DFT results

compound	symmetry	case	theory	remark	formation energy per atom [eV atom⁻¹]	experiment
wurtzite SiGe	-	-	PBEsol	doubtful: it includes the strain energy of another functional's geometry	0.0	-
Li₆AgZn	R-3m	-	PBE	doubtful: it includes the strain energy of another functional's geometry	-0.1	-
HfGeSn₂O₈	I-4m2	-	LDA	doubtful: it includes the strain energy of another functional's geometry	-2.1	-
Ga₂Al₂SiO₈	C2/m	-	PBE	-	-2.5	-
MgO	Fm-3m	-	rSCAN	doubtful: it includes the strain energy of another functional's geometry	-3.1	formation enthalpy = -143.84 kcal/mol (periclase)
LiAgF₂	Pmn2₁	-	WC	-	-1.9	-
α-silicon nitride	-	-	SevenNet-l3i5+D3(BJ) (machine-learned potential)	-	-1.2	formation enthalpy = -850.9 kJ/mol (α)
SnSSe	P2₁/m	2D slab, layer count 1	PBE+D3(BJ)	-	-0.4	-
ScInAlGaO₆	R3	-	vdW-DF-cx	-	-2.6	-
Sc3RuC4	Immm	-	PET-OMat-S (machine-learned potential)	-	-0.5	-
BiSbSeTe₂	-	2D slab	r²SCAN	-	-0.3	-
TiNb₂Co₄Al₅	Pm	-	r²SCAN	-	-0.2	-
Ca₂MgPdZn	Imm2	-	PBEsol	-	-0.4	-
bismuth tellurochloride	P6₃mc	2D slab, layer count 1	RPBE+D3	doubtful: it includes the strain energy of another functional's geometry	-0.6	-
Sn3PtSe4S4	C2/m	-	PBEsol	-	-0.4	-
Li₁₂Cl₉IBr₂	C2/m	-	MACE-MPA-0 (machine-learned potential)	-	-1.8	-